Q: What does HSEsol give for orthorhombic TiVO<sub>4</sub>(010) (Imm2) (slab thickness = 5.6 Å)?
A: The calculated band gap is 1.67 eV.

Task: estimate the HSE06 hybrid DFT result for orthorhombic yttrium sesquitelluride(001) (Fddd) (slab thickness = 12.9 Å).
Answer: calculated band gap 1.76 eV

Task: estimate the N12-SX result for tetragonal NiTaO<sub>4</sub>(110) (I4<sub>1</sub>md) (slab thickness = 9.3 Å).
Answer: calculated band gap 2.38 eV

Task: estimate the r2SCAN+D4 result for orthorhombic In<sub>2</sub>BiTe(001) (Cmcm) (slab thickness = 12.3 Å) (remark: doubtful: the gap is so narrow that the bands may be crossed or inverted).
Answer: calculated band gap 0.02 eV

Q: What does rVV10 give for monoclinic TiPt<sub>3</sub>CuAg (Pm)?
A: The calculated band gap is 0.00 eV.

Q: What does rev-vdW-DF2 give for tetragonal Ru<sub>2</sub>CoNi<sub>2</sub>Al<sub>5</sub> (P4mm)?
A: The calculated band gap is 0.00 eV.

Q: What does HSE06 hybrid DFT give for rhombohedral CdGaSbSe (R3m)?
A: The calculated band gap is 0.88 eV.

Q: What does HSE06 hybrid DFT give for a (010) surface slab of Sc<sub>4</sub>FeGa (~12 Å thick, indexed on the ordered crystal's axes, outermost Sc replaced by Mg)?
A: The calculated band gap is 0.00 eV.

Task: estimate the HISS result for a (001) film of Ba2CuP2O8 (about 13 Å thick, with S for the outermost O).
Answer: calculated band gap 2.05 eV

Q: What does DFT-LDA give for the (010) surface of Ca2AlBiO6 (P21/c) (11.1 Å film)?
A: The calculated band gap is 0.73 eV.

As measured, bulk LiCl (rock salt, Fm-3m) has a band gap of 9.4 eV (mostly low-temperature values).
Q: What does HSE06 hybrid DFT give for cubic lithium chloride(110) (F-43m) (slab thickness = 7.7 Å)?
A: The calculated band gap is 7.17 eV.

Q: What does HSE06 hybrid DFT give for orthorhombic WCoGe (Pnma)?
A: The calculated band gap is 0.00 eV.

Task: estimate the HSE06 hybrid DFT result for monoclinic Ta<sub>4</sub>Ti<sub>2</sub>SnPb (C2).
Answer: calculated band gap 0.00 eV

Q: What does DFT (PBEsol) give for the (11-20) surface of Ti2PtNiAl2 (P-6m2) (4.3 Å film)?
A: The calculated band gap is 0.00 eV.

Task: estimate the GAM result for the (110) surface of Fr2Se (Fm-3m) (8.9 Å film).
Answer: calculated band gap 0.65 eV

Q: What does HISS+SOC give for monoclinic MgCdZnTe<sub>3</sub>(010) (Cm) (slab thickness = 4.5 Å)?
A: The calculated band gap is 3.38 eV.